First-principles data

Calculations on TaHfCN (011̄2) in P3̄m1 with DFT (r2SCAN) yield a specific surface energy of 2.44 J/m^2.
With DFT (r2SCAN), we obtain for Ti₄CsGe₄Te₄ in Cmmm a formation enthalpy of -0.73 eV atom⁻¹.